Simulation summary

tetragonal ordered In$_{0.5}$Al$_{0.5}$P(110) surface (I$\bar{4}$2d), thickness t = 8.0 Å
functional: DFT-PBEsol
EA: 4.15 eV

CoTeO3 (Pnma), (100) surface, 12.0 Å film
functional: HISS
remark: not the ground state
EA: 3.11 eV

monoclinic CuBSSe(010) surface (Cc), thickness t = 10.8 Å
functional: PBEsol+D3(BJ)
EA: 3.95 eV

monoclinic Tl$_5$BiSe$_4$(110) surface (C2/m), thickness t = 8.3 Å
functional: DFT (LDA)
EA: 3.45 eV

monoclinic ordered GaP$_{0.8}$Sb$_{0.2}$(010) surface (Cm), thickness t = 3.9 Å
functional: DFT (r2SCAN)
EA: 3.61 eV

rhombohedral ordered Cd$_{0.75}$Zn$_{0.25}$S(11$\bar{2}$0) surface (R3m), thickness t = 10.1 Å
functional: BEEF-vdW
EA: 4.47 eV

Y2GeCl2, sheet
functional: hybrid DFT (HSE06)
EA: 3.93 eV

K2PdS2 (Pbam), (100) surface, 13.6 Å film
functional: HISS
EA: 2.64 eV

orthorhombic zirconium(IV) oxide(110) surface (Pca2$_1$), thickness t = 10.9 Å
functional: DFT-PBEsol
EA: 2.15 eV
measured: ZrO2 (phase not stated): electron affinity = 2.5 eV

monoclinic Hf$_2$ZrSe$_6$ (C2/m), 2D sheet, layer number N = 1
functional: r2SCAN+D3(BJ)
EA: 5.02 eV

LaZnPS (R-3m), (11-20) surface, 10.8 Å film
functional: hybrid DFT (HSE06)
EA: 2.66 eV

TiSn4S5Se5 (Cm), sheet, 1 layer
functional: DFT (LDA)
remark: doubtful
EA: 5.88 eV

monoclinic Cs$_2$Zn$_2$STe$_2$(110) surface (C2/m), thickness t = 12.4 Å
functional: DFT (r2SCAN)
EA: 1.36 eV

monoclinic Cs$_2$BaI$_4$(010) surface (C2/m), thickness t = 10.1 Å
functional: DFT-PBEsol
EA: 2.11 eV

SrCaMgP2, (110) film, about 8 Å thick (on the ordered crystal's own axes), with Hg for the outermost Ca
functional: hybrid DFT (HSE06)
EA: 2.70 eV

MoO2 (Fm-3m), (111) surface, 8.5 Å film
functional: TASK
EA: 3.95 eV

ordered PtS$_{0.5}$Se$_{1.5}$, neutral Pt-on-Se antisite (site 1 of 2) in a sheet, 24-atom host supercell
functional: TM
remark: doubtful
EA: 4.44 eV

trigonal InGeTe$_3$ (P$\bar{3}$1m), 2D sheet, 4 layers thick
functional: r2SCAN+D3(BJ)
EA: 4.58 eV

orthorhombic ordered Si$_{0.5}$Ge$_{0.25}$Sn$_{0.25}$(010) surface (Fmm2), 19.4 Å thick hydrogen-passivated film
functional: DFT (LDA)
EA: 4.20 eV

orthorhombic K$_3$NbSe$_2$Te$_2$(110) surface (Fmm2), thickness t = 20.2 Å
functional: HISS
EA: 3.52 eV

rhombohedral trimagnesium dinitride(11$\bar{2}$0) surface (R$\bar{3}$c), thickness t = 8.1 Å
functional: PBEsol+D3(BJ)
EA: 2.52 eV

monoclinic InSiS$_3$ (C2/m), 2D sheet, 2 layers thick
functional: r2SCAN+rVV10
EA: 4.34 eV

CsCNSe (Pnma), (010) surface, 9.5 Å film
functional: DFT-PBEsol
EA: 1.45 eV

trigonal BaMg$_2$P$_2$O$_8$(10$\bar{1}$1) surface (P$\bar{3}$), thickness t = 12.0 Å
functional: BEEF-vdW
EA: 2.37 eV